Calculated properties

According to PBEsol ΔSCF on r2SCAN+rVV10 geometries, a surface Ni atom (bonded to 4 Si, and to C of the adsorbate; 0.3 Å above the adsorbate-free surface's top heavy atom) beside intact adsorbed CO on clean NiSi(010) (Pnma setting, b the shortest axis) (surface coverage 0.89 nm⁻²) (remark: its lab check passed, but had no case like this; the thin slab distorts; the surface is metastable, as it has a lower form) has a Ni 2p3/2 binding energy shift relative to the substrate peak of -0.03 eV.